DFT results

formula & space group & system & theory & remark & result \\
\hline
tetragonal strontium zinc osmium oxide Sr$_{2}$ZnOsO$_{6}$ & P4/mmm, No. 123 & - & PET-OMat-S (machine-learned potential) & - & softest optical mode frequency at q = 0 (negative if unstable) -136.0 1/cm \\
tausonite (SrTiO$_{3}$) & - & +1% strain applied along the [110] axis & PBEsol & - & ΔE vs. the undeformed cell 0.948 meV atom⁻¹; σ$_{uniaxial}$ (tensile > 0) 2.824 GPa \\
monoclinic magnesium cadmium zinc oxide Mg$_{2}$CdZnO$_{4}$ & Pm, No. 6 & under biaxial strain of +0.8% in the (001) plane & HSE06@PBE & - & theoretical lowest direct band-gap energy E$_{dir}$ 2.664 eV \\
tetragonal lanthanum rhodium silicide LaRhSi$_{3}$ & I4mm, No. 107 & - & PBEsol & without LO-TO splitting & maximum zone-center phonon frequency (no LO-TO splitting) 368 1/cm \\
tetragonal niobium phosphide NbP & I4$_{1}$md, No. 109 & -3% biaxial (110) strain at constant perpendicular cell length & PET-OMat-S (machine-learned potential) & - & softest optical mode frequency at q = 0 (negative if unstable) 187.2 1/cm \\
Ca2ZnP2 & I4/mmm & - & PBEsol & - & theoretical band gap 0.24 eV \\
LaY & P-6m2 & at 8 GPa & LDA & - & softest optical mode frequency at q = 0 (negative if unstable) 43.69 1/cm \\
Hf2ZrVSe8 & P-3m1 & - & PBE+D3(BJ) & - & density of electronic states g(E) within roughly 0.4 eV on either side of the Fermi level 0.324 states/eV per atom; spin polarisation of the electronic states near the Fermi level 52.39 %; largest atomic spin magnetic moment 1.232 μ_B \\